compound & case & theory & remark & change in the electron barrier on polarization switching (pointing away from the electrode minus toward it) [eV] \\
\hline
ferroelectric Pca2_1 Hf0.5Zr0.5O2(001) film sandwiched between W(110) electrodes under short-circuit conditions & 8 cation planes thick, ordered alloy, bcc W strained to fit the film, abrupt single-domain model, polarization counted from cubic fluorite, with Sr in place of all the outermost cations and 1 O removed for each outermost cation at its top interface, at the top electrode & TASK on r2SCAN+rVV10 geometries & the same calculation in r2SCAN+rVV10 missed its lab check; includes any change in the interface's bonding & -1.59 \\